Simulation summary

Within PBEsol, Si: silicon with 1 B added and 3 Si removed, structure e1d10b is found to have a ΔE vs. initial structure of -1.57 eV.